We ran rev-vdW-DF2 on solid Zr(C5H9N2)4 (C5H9N2 has SMILES CC(=N)C=C(C)[NH-]) (molecular crystal, space group P21/c, 8 formula units per primitive cell) and found that its Zr-N bond length (avg.) is 2.303 angstrom, its minimum intermolecular C–H distance is 2.67 angstrom, its minimum intermolecular N–H distance is 2.63 angstrom, its shortest intermolecular C···C distance is 3.37 angstrom and its minimum intermolecular Zr–C distance is 4.39 angstrom.